Computed values

Calculations on the reaction NH3(g) + CH3* → NH2* + CH4(g) (exchange with a surface group; the molecule's H atom bonds to the surface group's C atom, and the rest of the molecule stays on the surface) at a surface Ga atom on GaN(0001) surface with spectator H adatoms away from the reaction site (H on three top atoms in four, a neighbouring Ga bears H, 1.05 nm² cell) with r2SCAN+rVV10 yield a net Bader charge of the reacting Ga atom at the saddle point of 1.64 e, a net Bader charge of the reacting C atom at the saddle point of -0.43 e, a net Bader charge of the reacting N atom at the saddle point of -1.26 e and a net Bader charge of the reacting H atom at the saddle point of 0.33 e.
Calculations on the reaction Al(CH3)3(g) → Al(CH3)2* + CH3* (dissociative adsorption; Al(CH3)2 goes to the Ga atom and CH3 to the As atom) at two top atoms that surface each other across a trough (bare Ga and bare As) on clean GaAs (110) facet (1.35 nm² cell) with r2SCAN+rVV10 yield a net Bader charge of the reacting Ga atom at the saddle point of 0.13 e, a net Bader charge of the reacting As atom at the saddle point of -0.51 e, a net Bader charge of the reacting Al atom at the saddle point of 2.16 e and a net Bader charge of the reacting C atom at the saddle point of -0.22 e.